First-principles data

We ran r²SCAN on ordered ScSe0.25S0.75 [P6_3/mmc] and found that its electronic DOS in a window of about ±0.4 eV centered on the Fermi energy is 0.455 states/eV per atom.
When As substituting for Sb (4-fold site) in Sr2Ag4BiSb3 [C222] (1 in 9) is calculated with TM (remark: doubtful), the electronic DOS in a window of about ±0.4 eV centered on the Fermi energy is 0.249 states/eV per atom.
We ran r2SCAN+SOC on Ti5Ga2Sn [Fmmm] and found that its electronic DOS in a window of about ±0.4 eV centered on the Fermi energy is 1.142 states/eV per atom.
We ran OFR2 on Ba2ZnSi3 [Fmmm] and found that its electronic DOS in a window of about ±0.4 eV centered on the Fermi energy is 0.414 states/eV per atom.
When a Cd dopant on an Au site in BaMg2AuSi [I4mm] (1 in 5) is calculated with rMS-RPBEl, the electronic DOS in a window of about ±0.4 eV centered on the Fermi energy is 0.405 states/eV per atom.
When Y5FeTe4 [I4/m] is calculated with HSE, the electronic DOS in a window of about ±0.4 eV centered on the Fermi energy is 0.468 states/eV per atom.
We ran HISS on a neutral Au vacancy in Zr3Pt2AuAl3 [P31m] (54-atom cell) and found that its electronic DOS in a window of about ±0.4 eV centered on the Fermi energy is 0.406 states/eV per atom.
We ran r²SCAN on an In dopant on a Zn site (site 3 of 3) in Ba4PdZn3 [Pmm2] (1 in 12) and found that its electronic DOS in a window of about ±0.4 eV centered on the Fermi energy is 0.826 states/eV per atom.
We ran HSE on RhCu [I4_1/amd] and found that its electronic DOS in a window of about ±0.4 eV centered on the Fermi energy is 0.626 states/eV per atom.
Experiment gives Fe3Pt (Pm-3m) an ordered moment of 2.7 μB (Cu3Au type, for Fe, 4.2 K, atomically ordered). When L12 Fe3Pt [Pm-3m] is calculated with LDA, the electronic DOS in a window of about ±0.4 eV centered on the Fermi energy is 1.390 states/eV per atom, the electron spin polarization in an energy window around E_F is -27.73 % and the maximum spin magnetic moment on a single atom is 2.573 μB.
We ran LDA on a neutral Ni monovacancy (site 2 of 2) in Co2Ni3Al5 [P4/mmm] (40-atom cell) and found that its electronic DOS in a window of about ±0.4 eV centered on the Fermi energy is 0.499 states/eV per atom.
When a neutral Ag vacancy (14-fold site) in Mg2Sc3Ag3 [C2/m] (32-atom cell) is calculated with r²SCAN (remark: doubtful: the average over energy may be far from the value at the Fermi level itself, and can even change the other way), the electronic DOS in a window of about ±0.4 eV centered on the Fermi energy is 0.794 states/eV per atom.
When a neutral C monovacancy in YFeC [P4_2/mmc] (24-atom cell) is calculated with LDA, the electronic DOS in a window of about ±0.4 eV centered on the Fermi energy is 0.951 states/eV per atom, the electron spin polarization in an energy window around E_F is -43.41 %, the total spin magnetic moment of the cell is 11.28 μB and the maximum spin magnetic moment on a single atom is 2.454 μB.
We ran GGA-PBEsol on a Mn dopant on a vanadium site (site 2 of 2) in Ta4V3C7 [R-3m] (11.1% Mn) and found that its electronic DOS in a window of about ±0.4 eV centered on the Fermi energy is 0.448 states/eV per atom, its electron spin polarization in an energy window around E_F is 0.78 %, its total spin magnetic moment of the cell is 2.064 μB and its maximum spin magnetic moment on a single atom is 1.855 μB.
When an Y dopant on a La site in LaNiGa3 [I4mm] (1 in 5) is calculated with BEEF-vdW, the electronic DOS in a window of about ±0.4 eV centered on the Fermi energy is 0.506 states/eV per atom.
We ran GGA-PBEsol on In substituting for Al in HfTi2Al4 [I4/mmm] (1 in 16) and found that its electronic DOS in a window of about ±0.4 eV centered on the Fermi energy is 0.737 states/eV per atom.
When CaLa2CSn [P4/mmm] is calculated with HSE, the electronic DOS in a window of about ±0.4 eV centered on the Fermi energy is 0.167 states/eV per atom.
When a neutral Ni monovacancy (next to 6 Al, 4 Ni and 2 Ti) in TiMoNi2Al4 [Pmm2] (32-atom cell) is calculated with HSE, the electronic DOS in a window of about ±0.4 eV centered on the Fermi energy is 0.415 states/eV per atom.
We ran HSE on a B dopant on a P site in BaIrP [P2_13] (1 in 8) and found that its electronic DOS in a window of about ±0.4 eV centered on the Fermi energy is 0.365 states/eV per atom.
When a neutral Nb monovacancy (site 6 of 7) in Nb13W3 [Amm2] (32-atom cell) is calculated with r2SCAN+D3(BJ)-ATM, the electronic DOS in a window of about ±0.4 eV centered on the Fermi energy is 1.076 states/eV per atom.
We ran r²SCAN on Zr substituting for Y in Y2AuIn8 [Cmmm] (1 in 6) and found that its electronic DOS in a window of about ±0.4 eV centered on the Fermi energy is 0.411 states/eV per atom.
When La4PdSeO2 [P2/m] is calculated with r²SCAN, the electronic DOS in a window of about ±0.4 eV centered on the Fermi energy is 0.519 states/eV per atom.
We ran r²SCAN on a Zr dopant on a Sc site (site 2 of 3) in Sc3Se2 [Pnma] (1 in 24) and found that its electronic DOS in a window of about ±0.4 eV centered on the Fermi energy is 0.558 states/eV per atom.
When SnSi4C [Cm] is calculated with optB88-vdW, the electronic DOS in a window of about ±0.4 eV centered on the Fermi energy is 0.131 states/eV per atom.